Calculated properties

According to r²SCAN+rVV10, Zn2GaSbSe2 (P3m1) has a cooling rate of a hot electron by polar phonons of 0.332 eV/ps, a time between a hot electron's emissions of polar phonons of 55.5 fs, a mass of a hot electron of 0.138 mₑ, a cooling rate of a hot hole by polar phonons of 0.631 eV/ps, a time between a hot hole's emissions of polar phonons of 29.8 fs and a mass of a hot hole of 0.540 mₑ.
According to r²SCAN, sodium rhodium sulfide (NaRhS2) (R3m) has a cooling rate of a hot electron by polar phonons of 0.756 eV/ps, a time between a hot electron's emissions of polar phonons of 28.5 fs, a mass of a hot electron of 0.435 mₑ, a cooling rate of a hot hole by polar phonons of 1.513 eV/ps, a time between a hot hole's emissions of polar phonons of 14.3 fs and a mass of a hot hole of 1.547 mₑ.
According to r²SCAN, potassium zinc arsenide (KZnAs) (P6_3/mmc) has a cooling rate of a hot electron by polar phonons of 0.373 eV/ps, a time between a hot electron's emissions of polar phonons of 40.1 fs, a mass of a hot electron of 0.115 mₑ and a difference 1/ε∞ − 1/ε0 behind the cooling of 0.0397.
According to r²SCAN, RbGeAs (P6_3mc) has a cooling rate of a hot electron by polar phonons of 0.120 eV/ps, a time between a hot electron's emissions of polar phonons of 69.5 fs, a mass of a hot electron of 0.159 mₑ, a cooling rate of a hot hole by polar phonons of 0.206 eV/ps, a time between a hot hole's emissions of polar phonons of 42.2 fs and a mass of a hot hole of 0.417 mₑ.
At the r²SCAN level, KGeAs (P63mc) shows a cooling rate of a hot electron by polar phonons of 0.160 eV/ps, a time between a hot electron's emissions of polar phonons of 69.7 fs, a mass of a hot electron of 0.131 mₑ, a cooling rate of a hot hole by polar phonons of 0.304 eV/ps, a time between a hot hole's emissions of polar phonons of 36.7 fs and a mass of a hot hole of 0.486 mₑ.
At the r²SCAN level, InO(OH) (Pmn21) shows a cooling rate of a hot electron by polar phonons of 9.828 eV/ps, a time between a hot electron's emissions of polar phonons of 6.2 fs, a mass of a hot electron of 0.279 mₑ and a difference 1/ε∞ − 1/ε0 behind the cooling of 0.1623.